DFT results

- intermetallic SrAu$_{2}$Ga$_{2}$Sn (No. 164): r²SCAN Sr-site V$_{zz}$ 0.43 ×10²¹ V/m², η$_{Q}$(Sr) 0.00, magnitude of e²qQ/h at the Sr site 3.17 MHz, maximum strontium nuclear quadrupole resonance (NQR) frequency 0.528 MHz, Ga-site V$_{zz}$ 9.95 ×10²¹ V/m², η$_{Q}$(Ga) 0.00
- intermetallic Ca$_{4}$RhAu (No. 15): r²SCAN elastic constant C$_{46}$ 2.5 GPa
- Fr2Rb2CuO2 (C2/m): r2SCAN+rVV10 average Bader charge of Fr 0.43 e, average Bader charge of Rb 0.73 e, average Bader charge of Cu 0.34 e, average Bader charge of O -1.34 e
- C$_{14}$H$_{12}$N$_{2}$S$_{4}$ (No. 14): r2SCAN+rVV10 m*$_{DOS}$ (electrons) 8.1 mₑ, N$_{C}$ (300 K) 5.8e+20 cm^-3, energy offset of the second conduction band from the first 0.00 eV, valence-band hole effective mass 16 mₑ, m*$_{DOS}$,h 15 mₑ, hole effective density of states (Nv) at 300 K 1.5e+21 cm^-3
- potassium gallium telluride KGaTe$_{3}$ (No. 1): r2SCAN+rVV10 ΔH$_{f}$ -0.6 eV atom⁻¹
- potassium neodymium yttrium selenide K$_{3}$NdY$_{2}$Se$_{6}$ (No. 12): r2SCAN+rVV10 ΔH$_{f}$ -2.0 eV atom⁻¹
- BiSn3S6 (P21/m): r2SCAN+rVV10 calculated band gap in the presence of spin-orbit coupling 0.00 eV
- barium chromium titanium oxide Ba$_{2}$Cr$_{2}$Ti$_{4}$O$_{13}$ (No. 12): r2SCAN+U mean Cr spin magnetic moment including the spin polarization it induces 3 μ_B
- SrTiAsO (No. 186): r²SCAN net magnetic moment μ 0.2 μB per atom
- Ba2PaSb3 (C2/m): r2SCAN+rVV10 average Bader charge of Ba 1.30 e, average Bader charge of Pa 1.71 e, average Bader charge of Sb -1.44 e
- C$_{5}$H$_{4}$CaN$_{2}$O$_{5}$ (No. 14): r2SCAN+rVV10 hydrostatic pressure coefficient of the energy gap -118 meV/GPa, calculated dE_g/d ln V 4.88 eV, calculated a$_{V}$ (lowest direct gap) 4.96 eV, bulk modulus (K) 41.4 GPa
- La2Co3RuSi4 (P-4m2): r²SCAN K$_{0}$ 116 GPa
- PCl$_{5}$ (No. 12): HSE calculated band gap 3.1 eV
- Pt12AgSb3 (P4/mmm): r²SCAN plasma frequency 2.20 eV, √⟨v_F²⟩ 2.79 ×10⁵ m/s, ρλ 31.1 ×10⁻¹⁶ Ω m², smallest principal plasma frequency 1.99 eV, ħω_p (max) 2.30 eV, product of bulk resistivity and mean free path (ρ$_{0λ}$) along the optimal axis 30.0 ×10⁻¹⁶ Ω m²
- barium strontium platinum boride BaSr$_{2}$Pt$_{7}$B$_{2}$ (No. 166): r²SCAN bare Drude plasma energy 3.15 eV, minimum principal-axis bare plasma energy ħω_p,min 2.63 eV, lowest plasmon energy 12.39 eV, plasmonic figure of merit −ε′/ε″ at 633 nm 0.35, solar absorptance of an opaque sample 41 %, daylight transmittance of a 10 nm film 31 %
- intermetallic Sr$_{3}$Pd$_{2}$Sn$_{7}$ (No. 65): r²SCAN Re ε$_{r}$ at 633 nm wavelength -5.3, imaginary dielectric function ε$_{2}$(633 nm) 15
- C$_{8}$H$_{17}$N$_{5}$O$_{2}$ (No. 2): r2SCAN+rVV10 average Bader charge of C 0.70 e, average Bader charge of H 0.20 e, average Bader charge of O -1.21 e, average Bader charge of N -1.32 e
- Ag2Au8In (C2/m): r²SCAN colour parameter L* 90, colour parameter a* 0.00, CIELAB b* 22, C*$_{ab}$ 22
- intermetallic Au$_{5}$Bi$_{6}$ (No. 12): r2SCAN+rVV10 DOS(E$_{F}$) 0.39 per eV per atom
- BaIrGe2 (Cmcm): r²SCAN calculated band gap 0.0 eV
- intermetallic LaMg$_{2}$Zn$_{3}$ (No. 191): r²SCAN Re ε$_{r}$ at 633 nm wavelength -14, imaginary dielectric function ε$_{2}$(633 nm) 32
- potassium protactinium chloride K$_{2}$PaCl$_{6}$ (No. 12): HSE calculated lowest direct bandgap 3.41 eV
- intermetallic SrMgAu$_{2}$Al$_{2}$ (No. 164): r²SCAN DOS(E$_{F}$) 0.29 per eV per atom
- LaNiBC (P4/nmm): r²SCAN elastic constant C$_{11}$ 233 GPa, elastic constant C$_{12}$ 106 GPa, elastic constant C$_{13}$ 88.6 GPa, elastic constant C$_{33}$ 241 GPa, elastic constant C$_{44}$ 51.6 GPa, elastic constant C$_{66}$ 91.6 GPa